First-principles data

r2SCAN gives FrNa$_{2}$Be$_{6}$(BO$_{3}$)$_{5}$ (space group C2) an electron density of states mass of 0.53 m_e, an effective density of conduction states at 300 K of 9.7e+18 per cm³, a distance to the next conduction band of 1.14 eV, a hole mass of 12 m_e, a hole density of states mass of 10 m_e and an effective density of valence states at 300 K of 8e+20 per cm³. r²SCAN+rVV10 predicts that Ba$_{2}$BiCl (space group R$\bar{3}$m) has an electron density of states mass of 1.0 m_e, an effective density of conduction states at 300 K of 2.6e+19 per cm³, a distance to the next conduction band of 1.99 eV, a hole mass of 1.7 m_e, a hole density of states mass of 2.7 m_e and an effective density of valence states at 300 K of 1.1e+20 per cm³. r²SCAN+U gives åkermanite-type Ba$_{2}$MnGe$_{2}$O$_{7}$ an electron density of states mass of 0.43 m_e, an effective density of conduction states at 300 K of 7e+18 per cm³, a distance to the next conduction band of its spin of 1.84 eV, a hole density of states mass of 19 m_e, an effective density of valence states at 300 K of 2.1e+21 per cm³ and a distance to the next valence band of its spin of 0.45 eV. r2SCAN predicts that SrCuTeO$_{6}$ (space group P312) has an electron density of states mass of 10 m_e, an effective density of conduction states at 300 K of 8e+20 per cm³, a distance to the next conduction band of its spin of 0.33 eV, a hole mass of 11 m_e, a hole density of states mass of 7.5 m_e and an effective density of valence states at 300 K of 5.2e+20 per cm³. r2SCAN gives Rb$_{2}$AgZnF$_{6}$ (space group I4/mmm) an electron density of states mass of 5.6 m_e, an effective density of conduction states at 300 K of 3.3e+20 per cm³, a distance to the next conduction band of its spin of 4.39 eV, a hole mass of 1.6 m_e, a hole density of states mass of 2.2 m_e and an effective density of valence states at 300 K of 8.1e+19 per cm³. r²SCAN+rVV10 predicts that BaAg$_{2}$S$_{2}$ (space group I4$_{1}$/amd) has an electron density of states mass of 1.0 m_e, an effective density of conduction states at 300 K of 2.5e+19 per cm³, a distance to the next conduction band of 0.00 eV, a hole mass of 0.75 m_e, a hole density of states mass of 1.5 m_e and an effective density of valence states at 300 K of 4.7e+19 per cm³. r²SCAN+rVV10 predicts that Cs$_{2}$TcI$_{5}$Cl (space group I4mm) has an electron density of states mass of 3.8 m_e, an effective density of conduction states at 300 K of 1.8e+20 per cm³, a distance to the next conduction band of its spin of 0.02 eV, a hole mass of 0.91 m_e, a hole density of states mass of 1.8 m_e and an effective density of valence states at 300 K of 6.3e+19 per cm³. r2SCAN gives Fr2HfTe3O12 (space group R-3m) an electron density of states mass of 0.40 m_e, an effective density of conduction states at 300 K of 6.4e+18 per cm³, a distance to the next conduction band of 3.17 eV, a hole mass of 2.9 m_e, a hole density of states mass of 8.4 m_e and an effective density of valence states at 300 K of 6.1e+20 per cm³. r2SCAN predicts that HgIr2O6 (space group C2/m) has an electron density of states mass of 6.7 m_e, an effective density of conduction states at 300 K of 4.4e+20 per cm³, a distance to the next conduction band of its spin of 0.00 eV, a hole mass of 0.96 m_e, a hole density of states mass of 1.2 m_e and an effective density of valence states at 300 K of 3.2e+19 per cm³. r2SCAN gives strontium nitride fluoride (space group R$\bar{3}$m) an electron density of states mass of 0.38 m_e, an effective density of conduction states at 300 K of 5.9e+18 per cm³, a distance to the next conduction band of 2.83 eV, a hole mass of 6.5 m_e, a hole density of states mass of 22 m_e and an effective density of valence states at 300 K of 2.6e+21 per cm³. r2SCAN predicts that Np2NCl3 (space group C2/m) has an electron density of states mass of 3.3 m_e, an effective density of conduction states at 300 K of 1.5e+20 per cm³, a distance to the next conduction band of its spin of 0.30 eV, a hole density of states mass of 16 m_e, an effective density of valence states at 300 K of 1.5e+21 per cm³ and a distance to the next valence band of its spin of 0.20 eV. r²SCAN+U predicts that vanadium(III) orthophosphate (space group Pnma) has an electron density of states mass of 26 m_e, an effective density of conduction states at 300 K of 3.4e+21 per cm³, a distance to the next conduction band of its spin of 0.00 eV, a hole mass of 41 m_e, a hole density of states mass of 23 m_e and an effective density of valence states at 300 K of 2.9e+21 per cm³.